DFT-r2SCAN predicts that the 7 In atoms in amorphous In-Ga-Zn oxide (In:Ga:Zn = 1:3:6) (defect-free, quenched sample 7) (remark: not checked against measurements; a learned potential made the glass) has an rms deviation of per-atom initial-state In 1s shifts from their mean of 0.25 eV, a most negative deviation of the initial-state indium 1s binding energy from its mean of -0.39 eV and a maximum initial-state In 1s binding-energy shift relative to the mean over these atoms of 0.32 eV.

PBEsol ΔSCF on r2SCAN+rVV10 geometries predicts that a surface O atom (bonded to Si, and to Hf of the adsorbate; 0.3 Å below the adsorbate-free surface's top heavy atom) beside the adsorbed product of the step O-Hf(OEt)3* → O-HfH(OEt)2* + MeCH=O (earlier: Hf(OEt)4 monomer binds at O-H and loses OEt as EtOH) on α-cristobalite SiO2(101) with 4.9 single silanols per nm² (coverage 0.61 per nm²) (remark: its lab check passed, but had no case like this; the product may have lower forms) has a binding energy E_b of the oxygen 1s level with respect to the vacuum level of the surface without adsorbates (calibrated to one measured line) of 536.77 eV and an O 1s BE shift from the substrate signal of -1.17 eV.

r2SCAN on r2SCAN+rVV10 geometries predicts that a surface Zn atom (bonded to 4 O; 2.5 Å below the adsorbate-free surface's top heavy atom) beside the adsorbed product of the step O-In(acac)2* + H2O → O-In(OH)(acac)* + Hacac (earlier: In(acac)3 binds at O-H and loses acac as Hacac) on OH-terminated amorphous InGaZnO4 (6.9 OH nm⁻²) (adsorption density 0.86 nm⁻²) (remark: one small patch, and a learned potential made the glass; the surface is metastable, as it has a lower form; the product may have lower forms) has a ground-state Bader charge of Zn of 1.30 e and a Bader charge on Zn in the core-hole state, including the charge of the hole of 1.90 e.

RPBE on r2SCAN geometries gives Ge-for-Ni substitution in amorphous Ni50Ta50 (site-averaged) (remark: not checked against measurements; a learned potential made the glass; only 2 sites gave a value; sites were chosen for an easy hop of the host's atom) a binding energy to a neighboring Ni vacancy (positive = attractive) of 0.12 eV and a vacancy-mediated migration barrier into an adjacent Ni vacancy of 1.13 eV.

harmonic transition-state theory on RPBE//rev-vdW-DF2 predicts that the CH2NH* → CHNH* + H* step on a θ-CuAl2(101) slab with mixed Al/Cu termination has a log10 k_fwd (s⁻¹) at 200 °C of 3.1, a log10 k_fwd (s⁻¹) at 300 °C of 4.9, a log10 k_fwd (s⁻¹) at 400 °C of 6.3, a log₁₀(k_−1/s⁻¹), reverse step, per site with θ = 1 for each reacting adsorbate, T = 300 °C of 7.0 and a log10 of the reaction probability per gas-surface collision at 300 °C of -5.1.

LAK with a full core hole on r2SCAN geometries predicts that an O atom (neighbours Ga at 1.95 Å (which has 5 O), Zn at 1.96 Å (4 O), Zn at 2.00 Å (4 O), In at 2.10 Å (4 O)) in non-crystalline In–Ga–Zn oxide with [In]:[Ga]:[Zn] = 2:1:2 (defect-free, melt-quenched sample 7, broadened by 1 eV, energy scale aligned to the experimental peak of ZnO) (remark: such values missed their lab check; a learned potential made the glass) has a rising-edge energy at 0.25 Mb in the O K-edge absorption spectrum of 532.13 eV, a center of mass of the O K-edge XAS spectrum between 528 and 548 eV of 538.66 eV, an O K-edge XANES peak energy (peak 1 of 2) of 535.3 eV and a hν at the 2nd of 2 O K-edge absorption maxima of 538.8 eV.

transition-state theory on r2SCAN+rVV10 predicts that the etch step (*GeH)(*Si)2Si(OH) + HF(g) + HF(g) → (*GeH)(*Si)2SiF + HF(g) + H2O(g) (HF replacing OH, with a second HF as the proton's relay) on dimerized Si0.5Ge0.5(100) with OH at the Si end and H at the Ge end of each dimer, on alternating sides of the row (silicon atom with starting bonds of 1.66 Å to oxygen, 2.35 and 2.36 Å to silicon and 2.47 Å to germanium, losing the 1.66 Å bond, 1.22 nm² simulation cell) (remark: this method missed its lab check on barriers; one random arrangement of the alloy; the products lie above the transition state) has a common logarithm of the rate coefficient in s⁻¹ for crossing the barrier from the adsorbed state at 25 °C of -3.2, a common logarithm of the rate coefficient in s⁻¹ for crossing the barrier from the adsorbed state at 250 °C of 3.1 and a common logarithm of the rate coefficient in s⁻¹ for crossing the barrier from the adsorbed state at 600 °C of 6.5.

DD-r2SCAN predicts that N on O's site in hexagonal La2O3 in P-3m1 (net spin 0 μB at charge +1 and 1 μB at charge 0, in a metastable form at charge +1) (remark: one charge is never the lowest (negative U); a lower electronic state was found; such values missed their lab check) has a Franck–Condon relaxation energy in charge state +1 after a vertical transition from charge state 0 of 2.37 eV and a Franck–Condon relaxation energy in charge state 0 after a vertical transition from charge state +1 of 4.01 eV.